reaction Me-amd* → CH3NC(CH3)NCH2* + H* on Al/Sc-terminated Al3Sc(111), Me-amd: N,N'-dimethylacetamidinate; rev-vdW-DF2; C-H distance in the transition state (breaking bond) 1.93 Å; magnitude of the transition state's imaginary frequency (rigid slab) 399 cm-1; net Bader charge on the adsorbate in the transition state -2.66 e; zero-point correction to the forward barrier -0.19 eV
Cl at the fcc Cu Σ13 (510)[001] symmetric tilt boundary, areal solute density 1/0.98 nm⁻²; PBEsol (remark: only its sign in r2SCAN was checked against measurements); Rice-Wang change in the work of separation per solute atom (negative if embrittling) (solute at its most stable site on either fracture surface) -2.76 eV
bixbyite In2O3 (Ia-3), Cl on O's site; DD-RSH-CAM (remark: a further charge may be stable; this method missed its lab check); highest stable charge 1 e; lowest stable charge 0.00 e
Ge (Fd-3m), coherent twin boundary on (111), repeated every 36 Å; r2SCAN (remark: not checked against measurements; a shift away from the gap comes only from the repetition); theoretical band gap narrowing 0.009 eV; valence band edge relative to the perfect crystal's 0.021 eV; conduction band edge relative to the perfect crystal's 0.012 eV
GaH⁺ + F + 2e⁻ channel in electron ionization of gaseous GaHF; CCSD(T)//ωB97X-D3(BJ) (remark: not checked against measurements); thermochemical threshold energy at 0 K 12.49 eV
substitutional Hf at a site 2.1 Å below the Mo(110) surface; RPBE on rescaled rev-vdW-DF2 geometries (remark: the same calculation in rev-vdW-DF2 missed its lab check on pure metals); substitution energy (Hf taken from solid Hf, Mo returned to solid Mo) -0.34 eV; segregation energy (from the like site 4.4 Å deep, negative if this site is favored) 0.08 eV
Ga-doped Ge (Fd-3m, 6.8×10²⁰ cm⁻³, 1.56 at.% substitutional Ga), periodic arrangement of neutral dopant atoms, undoped bulk r2SCAN cell dimensions, without spin-orbit coupling, E_CBM evaluated at L; r2SCAN (remark: not checked against measurements); energy of the conduction valley at Γ relative to the band edge (undoped host) -0.061 eV; change on doping in the energy of the conduction valley at Γ relative to the band edge 0.019 eV; energy of the conduction valley at 0.81 of the way from Γ to X relative to the band edge (undoped host) 0.346 eV; change on doping in the energy of the conduction valley at 0.81 of the way from Γ to X relative to the band edge -0.010 eV
aluminum (No. 225), interstitial F atom (F(i)); r2SCAN; relaxation volume (216-site supercell) 13.9 Å³; distance from the defect atom to the nearest Al atom 2.00 Å
Hf0.5Zr0.5O2 with the monoclinic P21/c structure, Lu acceptors on 6.25% of the cation sublattice, O-site vacancies (1.56%) providing charge compensation, polar-phase (001) in-plane lattice, ε∥ = -2%, this phase in its lowest-energy epitaxial orientation, single quasirandom Hf15Zr15Lu2O63 supercell; r2SCAN (remark: not checked against measurements); shortest edge of the pseudocubic cell 4.960 Å; middle edge of the pseudocubic cell 5.166 Å; longest edge of the pseudocubic cell 5.398 Å
β-Si3N4 (P63/m), B on Si's site next to a vacancy of N, charge -1, spin 1/2, on the N site with 3 Si at a mean 1.73 Å, about Cs symmetry, nucleus: Si with 3 N at 1.81 to 1.83 Å, with the most spin, mean of 2 alike; HSE06 (remark: this charge is never the stable one; the isotropic part lacks core polarization); principal ²⁹Si hyperfine value (smallest in size) -937 MHz; principal ²⁹Si hyperfine value (middle in size) -945 MHz; principal ²⁹Si hyperfine value (largest in size) -1028 MHz
a-SiO2 (4.1 OH/nm²), reaction MoOF4 → MoOF3* + F* at a full inhibitor layer of (dimethylamino)trimethylsilane (bound by SiMe3(NMe2) + H* → SiC3H9* + C2H7N; 2.8 per nm²), 1.45 nm² supercell; HSE06-D3(BJ)//r2SCAN+rVV10 (remark: not checked against measurements; a product has no bond to the surface, and might desorb; one patch of a glass that a learned potential made; the slab has a lower form); reaction energy (from the separated reactants to the adsorbed products) -0.61 eV
gas-phase dissociation GeH3(NEt2) → GeH2(NEt2) + H; PBE0-D3(BJ)//ωB97X-D3(BJ) (remark: not checked against measurements); bond dissociation energy at 0 K 3.18 eV